Calculated properties

According to LAK on r2SCAN geometries, a Zn atom (bonded to 4 O; 3.58 Å from the defect) at an O vacancy (charge 0; the missing O was bonded to 2 In and 1 Ga; nearest metals In at 1.5 Å, In at 2.0 Å, Ga at 2.1 Å, Ga at 3.2 Å and Zn at 3.4 Å) in amorphous In-Ga-Zn-O (In:Ga:Zn = 2:1:2) (remark: such values missed their lab check; a learned potential made the glass) has a zinc-67 quadrupolar coupling C_Q of -21.8 MHz.

According to r2SCAN meta-GGA, an In atom (bonded to 5 O; 2.56 Å from the defect) at interstitial H (charge -1; as a hydroxyl; nearest metals In at 2.6 Å, In at 2.7 Å, In at 2.7 Å, In at 2.9 Å and In at 3.5 Å) in non-crystalline In$_{2}$O$_{3}$ (remark: such values missed their lab check, which had only other elements; a learned potential made the glass; it may ionize in a larger cell; metals trap two of the electrons, and in HSE06 such forms are almost never as stable as charge +1; includes a lasting rearrangement of the glass) has a nuclear quadrupole interaction constant C_Q(¹¹⁵In) of 363 MHz and an asymmetry η$_{Q}$ of the quadrupole coupling tensor of 0.55.

At the HSE06 hybrid DFT level, a Si atom (bonded to 1 O at 1.61 Å, 1 H at 1.70 Å and 2 Si at 2.29 Å; bonded to the added H; 1.0 Å into the Si from the interface) at a regular Si-Si bond with added H (charge +1; 0.1 Å into the Si from the interface) in a stack of SiO2 on Si(001) (remark: one small model of the interface; the passivant doesn't stay bonded at the defect; the named bond stays whole, and another breaks) shows an IAO-derived net atomic charge q(Si) in the ground state of 0.77 e.

At the r2SCAN molecular dynamics level, the recoil ejection of Al(OH) from the surface of AlN(0001) with 0.75 ML OH and 0.25 ML H$_{2}$O on top Al sites (Al(OH) launched as a whole along the outward normal, its Al having 3 bonds to surface N and lying 2.28 Å below the outermost atom, 1.00 nm² surface cell, T = 0 K) (remark: not checked against measurements; may be off, as the trajectory didn't conserve energy well; the threshold for a recoil of one of its atoms alone could be quite different) shows a minimum recoil energy for ejection of 12.3 eV and a ratio of threshold recoil energy to frozen-atom removal energy of 1.25.

According to PBEsol (partly with r2SCAN force constants) + T-matrix and Boltzmann transport, Pb on Ga's site in ZnInGaO4 [R3m] (ordered model, charge +1, no free-carrier scattering, 1e20 defects/cm³, averaged over directions) (remark: the same calculation in r2SCAN missed its lab check on dopants that give free carriers; the defect's scattering is probably a little low; the real, disordered material conducts heat much less well; probably a little high, from the phonon mesh) has a relative decrease in lattice thermal conductivity κ$_{L}$ at 300 K of 24 % and an excess thermal resistivity at 300 K of 14 m K/kW.

At the r2SCAN meta-GGA level, a Si• dangling bond, back-bonded to C, C and O, near the SiO$_{2}$/3C-SiC(001) interface (0.8 Å into the 3C-SiC from interface 1) (remark: one site in one model; the same calculation in HSE06 failed its lab check) shows a transition level above valence band of 3C-SiC (+1/0) of 1.30 eV.

According to transition-state theory on HSE06-D3(BJ)//r2SCAN+rVV10 with a CCSD(T) cluster correction, the etch step (*C)2(*CH)CH + HF(g) → (*C)2(*CH)CF + H2(g) (HF replacing H) on diamond(100)(2×1) with a single H on every dimer atom (A$_{cell}$ = 1.01 nm²) (remark: r2SCAN+rVV10 missed its lab check on barriers) has a log10 of the reaction rate per free site in s⁻¹ from the gas phase at 1 Torr and 25 °C of -67.6, a log10 of the reaction rate per free site in s⁻¹ from the gas phase at 1 Torr and 250 °C of -36.9, a log10 of the reaction rate per free site in s⁻¹ from the gas phase at 1 Torr and 600 °C of -20.4 and a log10(k/s⁻¹) for barrier crossing from the adsorbed state at 25 °C of -61.1.

According to DFT (PBEsol), a defect pair of Zr at the Ta position and a Ta vacancy in θ-TaN (minimum-energy geometry along the jump path) (remark: a rival form or path lies close; not checked against measurements) has a lowest eigenvalue of the elastic dipole tensor (positive for lattice expansion) of -16.7 eV, a median of the three elastic dipole tensor eigenvalues (positive when the crystal tends to expand) of 0.5 eV and a highest principal component of the elastic dipole tensor, P$_{max}$ (positive for expansion of the host) of 6.2 eV.

At the HSE06 on r2SCAN+rVV10 geometries level, polar orthorhombic ZrO$_{2}$ (space group 29) with a cation-site Ce fraction of 6.25% (biaxially strained (+2%) (001) film, single Zr$_{30}$Ce$_{2}$O$_{64}$ SQS, coherent polarization reversal through the tetragonal structure) (remark: not checked against measurements; the tetragonal structure is no minimum here, so the path may pass by others) shows a polarization switching barrier of 33.8 meV per formula unit.

According to TASK, V_N near the Si$_{3}$N$_{4}$/GaN(1$\bar{1}$00) interface (within a-Si$_{3}$N$_{4}$, 4.1 Å beyond interface 2, first shell of 3 Si) (remark: one site in one model; one charge is only metastable; the same calculation in HSE06 missed its lab check) has an E$_{t}$ − E$_{v}$ (+1/0), GaN of 3.58 eV, an E$_{t}$ − E$_{v}$ (+1/-1), GaN of 3.48 eV and an E$_{t}$ − E$_{v}$ (0/-1), GaN of 3.38 eV.

At the rev-vdW-DF2 level, Rh in place of one Si atom 5.3 Å below the Si-terminated ZrSi2(021) surface (axes c < a < b, Rh relaxes off the site) (remark: this method missed its lab check on pure metals) shows a ΔE$_{sub}$ (Rh from Rh(s), Si to Si(s)) of 0.54 eV.

According to HSE06 hybrid DFT, a defect pair of Li at the Mg position and Li at the Mg position in rock-salt MgO (minimum-energy configuration at every charge state) (remark: the pair may not be bound; the supercell may bias an open shell's anisotropy; not checked against measurements) has a defect level E(-1/-2) − E$_{v}$, hydrostatic strain with ΔV/V₀ = -1.5% of 1.042 eV, a defect level E(-1/-2) − E$_{v}$, hydrostatic strain with ΔV/V₀ = +1.5% of 0.995 eV, a defect level (-1/-2) above E$_{v}$ with -2% biaxial strain in the (001) plane, in the energetically preferred orientation of 0.994 eV, a defect level (-1/-2) above E$_{v}$ with +2% biaxial strain in the (001) plane, in the energetically preferred orientation of 0.939 eV, a (-1/-2) charge transition level above the VBM at -1% strain under uniaxial stress along [110], most favorable defect orientation of 1.026 eV and a (-1/-2) charge transition level above the VBM at +1% strain under uniaxial stress along [110], most favorable defect orientation of 0.990 eV.

At the HSE06 on r2SCAN geometries level, an O atom (bonded to 3 Ga at 1.85 to 1.91 Å) (the higher in coupling of 2 such) in amorphous ternary oxide containing indium and gallium in a mole ratio of 1 to 5 (non-defective cell, melt-quench realization 5) (remark: such values missed their lab check; a learned potential made the glass) shows a ¹⁷O quadrupole coupling constant (C_Q) of 6.42 MHz.

At the r2SCAN meta-GGA level, a defect pair of Fe at the Ga position and P at the N position in wurtzite GaN [P6$_{3}$mc] (charge -1, Cs symmetry, atom: the defect's P, with 3 Ga and 1 Fe as neighbours) shows a highest single-atom vibrational wavenumber with all other atoms frozen of 432 cm^-1, an Einstein-oscillator wavenumber ν̃_E for one atom vibrating along its second-stiffest axis in an otherwise rigid lattice of 425 cm^-1 and a single-atom vibrational frequency in the softest direction with all other atoms frozen of 409 cm^-1.

According to ωB97M-V//ωB97X-D3(BJ), the gas-phase protolysis NiCp(NO) + HCOOH → Ni(HCOO)(NO) + CpH (remark: spin-contaminated) has an Eckart tunneling correction factor for the highest transition state at 100 °C of 2.4, an Eckart tunneling correction factor for the highest transition state at 200 °C of 1.7, an Eckart tunneling correction factor for the highest transition state at 300 °C of 1.5 and an Eckart tunneling correction factor for the highest transition state at 400 °C of 1.3.

According to r2SCAN with HSE06 band edges, Rh at the Li position in ferroelectric LiTaO$_{3}$ [R3c] (remark: a further charge may be stable) has a lower end of the stable charge-state range of -2 e.

At the r2SCAN+rVV10 level, the etch step (*O)3Si(OH) + H2O(g) + H2O(g) → (*O)2Si(OH)2 + *OH + H2O(g) (H2O breaking the Si-O back bond, with a second H2O as the proton's relay) on (101) α-cristobalite SiO$_{2}$ bearing 4.9 NH$_{2}$ groups per nm² (A$_{cell}$ = 1.63 nm²) (remark: the surface is metastable, as it has a lower form; charges from the smooth valence density) shows a net Bader charge on the Si atom involved in the reaction at the transition state of 3.25 e.

According to ωB97X-D3(BJ), the gas-phase addition OsO4 + N2H4 → OsO3(NH2NH)(OH) (remark: a species has a lower, rearranged form) has an interatomic distance of the former H–N bond in the product of 3.20 Å, a Mayer bond order between the formerly bonded H and N atoms in the product of 0.00, an Os–N internuclear separation for the product's new bond of 1.93 Å, a Mayer bond order of the product's new osmium–nitrogen bond of 1.17, a H–O internuclear separation for the product's new bond of 0.97 Å and a Mayer bond order of the product's new hydrogen–oxygen bond of 0.96.

At the DFT-LDA level, monoclinic HfO$_{2}$, space group P21/c, doped with indium (6.25% of cation sites) and containing 1.56% compensating oxygen vacancies (Hf$_{30}$In$_{2}$O$_{63}$ SQS supercell, one configuration, matched to the polar phase's (111) plane at -2% biaxial strain, own lowest-energy orientation) (remark: not checked against measurements; the monoclinic phase is strongly distorted) shows a ΔE relative to the polar Pca2_1 film of 16.0 meV per formula unit.

At the transition-state theory on RPBE with r2SCAN+rVV10's prefactor level, a single Al adatom at a close-packed step of Pt(100) (remark: the same calculation in r2SCAN+rVV10 missed its lab check on barriers; the prefactor is assumed, and may be tenfold off) shows a single-path rate of adatom descent at the step via atomic exchange at 25 °C of 980000 s⁻¹, a single-path rate of adatom descent at the step via atomic exchange at 100 °C of 2.4e+07 s⁻¹, a single-path rate of adatom descent at the step via atomic exchange at 250 °C of 9.5e+08 s⁻¹ and a single-path rate of adatom descent at the step via atomic exchange at 400 °C of 7.3e+09 s⁻¹.

At the PBEsol on HSE06 geometries level, a defect pair of Hf at the Ge position and a Ge vacancy in α-quartz GeO$_{2}$ [P3$_{1}$21] (charge -1, spin 1/2, about C1 symmetry, nucleus: Ge with 4 O at 1.73 to 1.85 Å, 2.73 Å from the atom with the most spin) shows a nuclear quadrupole coupling constant C$_{Q}$ of ⁷³Ge of -26.2 MHz and a net spin within the atom's Voronoi cell of -0.001 electrons.

According to r2SCAN meta-GGA, cleavage along a (001) plane doped with Al at Si sites in Mo1 Si2 [I4/mmm] (C11b structure, Al sheet of 2.44 nm⁻² or 1 per 4 primitive surface cells, uncharged cell, fracture plane between atomic layers spaced 1.33 Å, Si outermost on each face) has a rigid decohesion energy at an opening of 0.25 Å of 0.369 J/m^2, a rigid decohesion energy at an opening of 0.45 Å of 0.961 J/m^2, a rigid decohesion energy at an opening of 0.61 Å of 1.495 J/m^2, a rigid decohesion energy at an opening of 0.65 Å of 1.629 J/m^2, a rigid decohesion energy at an opening of 0.9 Å of 2.443 J/m^2 and a rigid decohesion energy at an opening of 1.4 Å of 3.706 J/m^2.

At the r2SCAN meta-GGA level, the recoil ejection of HfBr2 from the surface of amorphous HfO$_{2}$ surface with 6.7 nm⁻² OH, modified by OH→Br replacement at 6.7 nm⁻² (outward normal kick, whole HfBr$_{2}$ moiety, anchored by 2 Hf-O and 1 Hf-Br bonds, Hf 2.07 Å below the highest atom, 1.19 nm² cell, 0 K) (remark: a learned potential made the glass) shows a mean length of its Hf-O bonds to the surface before the kick of 2.06 Å, a Hf–Br bond length to the surface before the recoil of 2.65 Å, a mean Hf-Br bond length within the group before the kick of 2.49 Å, a net Bader (AIM) charge on the group in the pre-recoil state of 1.19 e, a pre-recoil Bader charge Q$_{B}$ of the Hf that receives the kick of 2.33 e and an avg. Bader charge (bonded Br neighbors, pre-kick) of -0.59 e.

At the HSE06 hybrid DFT level, an Al vacancy in rhombohedral LaAlO$_{3}$ [R$\bar{3}$c] (total spin moment of 1 μB in the 0 charge state and 0 μB in the -1 charge state) (remark: the same atoms are lower as another defect; one charge is never the lowest (negative U); such energies were too low in their lab check) shows a vertical transition energy for radiative electron capture, initial charge state 0 of 2.71 eV and a vertical photoionization energy for hole emission from charge state 0 of 2.75 eV.

According to LDA on r2SCAN+rVV10 geometries, a substrate-free HfO$_{2}$ film with a thickness of 6 cation layers, cut parallel to the (111) plane of the polar Pca21 crystal (P$_{s}$ ∥ c, OH⁻-covered positive face and H⁺-covered negative face (1 each), 2 Y on Hf and 1 V_O per 45 Å² cell, dopants in the surface cation layer under the H⁺) (remark: not checked against measurements; includes a lasting rearrangement of the host) has an energy of solution of cubic bixbyite Y$_{2}$O$_{3}$ with formation of monoclinic HfO$_{2}$ of -0.533 eV per Y.

At the rev-vdW-DF2 level, the reaction RuCp2* → Ru(cyclo[CCHCHCHCH])(Cp)* + H* on Al-terminated RuAl(100) precovered with 2.5 (Cp) per nm² (slab cell with a surface area of 1.61 nm²) (remark: the saddle has no imaginary mode on a rigid slab; the barrier may be too low, as DFT didn't follow the whole path; DFT didn't follow the whole path) shows a TS C···H distance (bond cleavage) of 2.16 Å, a Bader charge on the adsorbate in the transition state (net) of -0.28 e and a change in forward activation energy on including zero-point energy of -0.15 eV.

According to r2SCAN meta-GGA, a Ga atom (with a share of the trapped electrons; neighbours O at 1.87, 1.97 and 2.01 Å; nearest metal Zn at 2.47 Å; 4.79 Å from the defect) at interstitial H (charge -1; as a hydroxyl; nearest metals Ga at 2.3 Å, Zn at 2.6 Å, In at 2.7 Å, Ga at 2.8 Å and In at 2.8 Å) in amorphous In-Ga-Zn-O (In:Ga:Zn = 3:1:2) (remark: such values missed their lab check; a learned potential made the glass; it may ionize in a larger cell; metals trap two of the electrons, and in HSE06 such forms are almost never as stable as charge +1) has a nuclear quadrupole coupling constant C_Q of ⁷¹Ga of -26.9 MHz and an asymmetry η$_{Q}$ of the quadrupole coupling tensor of 0.41.

At the HSE06 hybrid DFT level, Pt at the Si position in 4H-SiC (4H polytype, charge +1, spin 1/2, on the hexagonal site of Si, about Cs symmetry, nucleus: C with 3 Si at 1.86 to 1.87 Å and 1 Pt at 2.07 Å, 2.07 Å from the atom with the most spin) shows a ¹³C Fermi contact term a of 45.0 MHz, a b(¹³C) (where A∥ = a + 2b) of 23.8 MHz, a net spin within the atom's Voronoi cell of 0.251 electrons, an integrated s spin density inside the atomic PAW sphere of 0.010 electrons and a p contribution to the site's PAW-sphere spin magnetisation of 0.129 electrons.

According to r2SCAN on r2SCAN+rVV10 geometries, an F atom (in ClF2; bonded to Cl) of reacted ClF3 (split into ClF2 (on O and Zn) and F (on Zn)) on bare wurtzite ZnO(10-10) (coverage 0.75 per nm²) (remark: other products may be lower; less sure, as electrons probably drifted into a level that the hole pulls down) has a net Bader charge of the core-ionized fluorine atom, core-hole charge included of 0.04 e and an adsorbate's uptake of Bader electrons in response to core ionisation (overstates the charge transfer) of 0.47.

According to rev-vdW-DF2, a single Ru atom adsorbed on monolayer 1T-HfSe$_{2}$ (remark: the same calculation in r2SCAN+rVV10 missed its lab check on barriers; assumes that the spin changes freely along the path) has a ΔE$_{hop}$, easy direction of 0.569 eV.

At the r2SCAN meta-GGA level, a Ga atom (neighbours O at 1.88, 1.90, 1.95 and 2.18 Å; H at 1.68 Å; nearest metal In at 3.14 Å; 1.68 Å from the defect) at interstitial H (charge -1; as H on metal; nearest metals Ga at 1.7 Å, In at 1.9 Å, Ga at 3.0 Å, In at 3.2 Å and In at 3.4 Å) in amorphous ternary oxide containing indium and gallium in a mole ratio of 2 to 1 (remark: such values missed their lab check; a learned potential made the glass; the structure isn't a minimum in HSE06; usually not the lowest form at this charge) shows a nuclear quadrupole coupling constant C_Q of ⁷¹Ga of 27.3 MHz and an asymmetry η$_{Q}$ of the quadrupole coupling tensor of 0.81.

According to B3LYP-D4/C-PCM, the first transition state for wet F⁻ etching of the Si-N bond in SiF$_{3}$-N(SiH$_{3}$)$_{2}$, a cluster model of Si3N4, in water (no further explicit waters, etchant at 1 mol/L, associative path; at this point: Si-F forms) has a length of the Si–N bond to the leaving group of 1.692 Å, an imaginary frequency (absolute value) of 63 cm^-1, a d(Si–F) of the forming bond of 3.059 Å and a ∠(forming bond, bond to LG) of 177 °.